First-principles data

| crystal | system | functional | remark | result |
|---|---|---|---|---|
| substitution of C2H3O2⁻ for H2O in aqueous [Rh(H2O)6]³⁺ to form [Rh(C2H3O2)(H2O)5]²⁺ | ligand, in any protonation state: acetate | ωB97M-V/SMD//B3LYP-D4 with 12 explicit outer waters | this method missed its lab check; the method's mean absolute error on like measurements is 2.5 log units | binding constant expressed as log10 K at 25 °C 5.7; standard reaction free energy ΔG° at 25 °C -32.4 kJ/mol |
| the aqueous equilibrium [Zn(H2O)6]²⁺ + C7H4O3²⁻ ⇌ [Zn(C7H4O3)(H2O)4] + 2 H2O | ligand, in any protonation state: salicylate | r2SCAN-D4/SMD//B3LYP-D4 with 12 explicit outer waters | the same calculation in ωB97M-V/SMD missed its lab check; the method's mean absolute error on like measurements is 2.9 log units; a structure keeps a stray imaginary mode | binding constant expressed as log10 K at 25 °C 8.9 |
| conversion of aqueous [Cu(H2O)6]²⁺ to [Cu(C5HF6O2)(H2O)4]⁺ with uptake of one C5HF6O2⁻ and loss of 2 H2O | ligand, in any protonation state: hexafluoroacetylacetonate | ωB97M-V/SMD//B3LYP-D4 with no outer waters | this method missed its lab check; the method's mean absolute error on like measurements is 9.3 log units | binding constant expressed as log10 K at 25 °C 8.7; standard reaction free energy ΔG° at 25 °C -49.5 kJ/mol |
| the aqueous equilibrium [Ce(C2H4NO2)2(H2O)5]⁺ + C2H4NO2⁻ ⇌ [Ce(C2H4NO2)3(H2O)3] + 2 H2O | ligand, in any protonation state: glycinate | ωB97M-V/SMD//B3LYP-D4 with no outer waters | this method missed its lab check; the method's mean absolute error on like measurements is 9.3 log units | binding constant expressed as log10 K at 25 °C 7.4; standard reaction free energy ΔG° at 25 °C -42.3 kJ/mol |